Simulation summary

Calculations on Rh Σ5 (001) twist GB (fcc) with C (one solute atom per 0.72 nm²) with DFT-PBEsol (remark: the same calculation in r2SCAN missed its lab check) yield a solute trapping energy at the most stable trap site relative to an interstitial site in bulk Rh, negative if trapped of -0.63 eV.